Calculated properties

| Compound | Space group | Theory | Remark | Enthalpy of formation [eV/atom] |
|---|---|---|---|---|
| Zr3V3N4 | R32, No. 155 | PET-OMAD-S (machine-learned potential) | - | -1.3 |
| chalcopyrite CuGaS2 | I-42d | r2SCAN+SOC | - | -0.7 |
| Sc2GeSb | R-3m | r2SCAN | - | -0.9 |
| Ta2Cu2Si2AsP | P4mm | LAK | - | -0.3 |
| PbSiO4 | C2221, No. 20 | PBEsol | - | -1.7 |
| delafossite AgAlO2 | R-3m, No. 166 | PBEsol | - | -2.0 |
| Cd6S5Te | Cm, No. 8 | vdW-DF | doubtful: it includes the strain energy of another functional's geometry | -0.7 |
| Pb3Si2 | R-3m, No. 166 | PBEsol | - | 0.4 |
| SrAg5 | F-43m | PBEsol+D3 | - | -0.2 |
| NbCu5 | Cmmm | PBEsol | - | 0.1 |
| KRbI2BrCl | P1, No. 1 | LDA | doubtful: it includes the strain energy of another functional's geometry | -1.5 |
| SrCaY2Au4Zn4 | C2/m, No. 12 | PBEsol | - | -0.6 |
| TaMoN2 | P-6, No. 174 | r2SCAN+SOC | - | -0.9 |
| BaLaAu2Sn2 | P-3m1, No. 164 | LDA | doubtful: it includes the strain energy of another functional's geometry | -0.8 |
| CuBi2ReO6 | C2/m, No. 12 | r2SCAN | - | -1.2 |
| MgTaIr2 | I4/mmm | r2SCAN+SOC | - | -0.7 |